Computed values

At the r²SCAN level, ClINiO2Sr2 (No. 107) shows a DOS near E_F (about ±0.2 eV) of 0.281 states/eV per atom, a spin polarization P close to the Fermi level of -68.32 % and a maximum atom-resolved spin moment of 1.092 μ_B.
At the LDA level, Au2Pb5 (No. 166) (at 1.5 GPa) shows a DOS near E_F (about ±0.2 eV) of 0.523 states/eV per atom.